Pb5SSe4 [R3m, No. 160]; DFT-r2SCAN; formation energy: -0.5 eV/atom
LaMn2SbAs [Cmcm]; DFT-HSE06 (remark: doubtful); formation energy: -0.7 eV/atom
Cs2NaLiS2 [P-4m2, No. 115]; DFT-PBEsol; formation energy: -1.2 eV/atom
CaLaYAg [P4mm, No. 99]; PET-OMat-S (machine-learned potential); formation energy: -0.1 eV/atom
Au2AsPSe8 [P1, No. 1]; vdW-DF-cx; formation energy: 0.1 eV/atom
Pb3SnTe4 [R-3m, No. 166]; optB88-vdW; formation energy: -0.4 eV/atom
Sc4Rh4TeS3 [P-43m, No. 215]; DFT-PBEsol; formation energy: -1.0 eV/atom
CoCuCrS4 [P222, No. 16]; rVV10; formation energy: -0.5 eV/atom
ZnAlBiS [R3m]; DFT-r2SCAN; formation energy: -0.4 eV/atom
CaGaAlS4 [Cmcm, No. 63]; DFT-PBEsol; formation energy: -1.2 eV/atom
Ba4Mg2CuAuSn4 [Imm2]; DFT-PBEsol; formation energy: -0.5 eV/atom
Hf2Zr2CN3 [P4mm]; revTPSS; formation energy: -1.7 eV/atom
SrHfP2O8 [P-3]; DFT-r2SCAN; formation energy: -3.1 eV/atom
HfTiSe2Te2 [P3m1, No. 156]; r2SCAN+rVV10; formation energy: -1.2 eV/atom
Zr2RuHg [P4/mmm, No. 123]; RPA@PBEsol (remark: doubtful: it includes the strain energy of another functional's geometry); formation energy: -0.4 eV/atom
SrAu2AlSn [Imm2, No. 44]; DFT-HSE06; formation energy: -0.6 eV/atom
BaSrCu2As2 [P-3m1, No. 164]; MACE-MPA-0 (machine-learned potential); formation energy: -0.8 eV/atom
BaNi2Al2 [C2/m, No. 12]; OFR2 (remark: doubtful: it includes the strain energy of another functional's geometry); formation energy: -0.3 eV/atom
TaNb3S8 [C2/m]; r2SCAN+D3(BJ); formation energy: -1.3 eV/atom
Cu3TaSSe3 [R3m, No. 160]; TM (remark: doubtful: it includes the strain energy of another functional's geometry); formation energy: -0.5 eV/atom
HfTi3Sn2C6 [P3m1, No. 156]; DFT-HSE06 (remark: doubtful: it includes the strain energy of another functional's geometry); formation energy: 0.1 eV/atom
LiAgGeO3 [P212121]; PBEsol+D3(BJ) (remark: doubtful: it includes the strain energy of another functional's geometry); formation energy: -1.4 eV/atom
Pr2Ag2ZnHgGa4 [C222, No. 21]; PET-OMat-S (machine-learned potential); formation energy: -0.4 eV/atom
ZnTiF6 [C2/m, No. 12]; mBEEF; formation energy: -3.2 eV/atom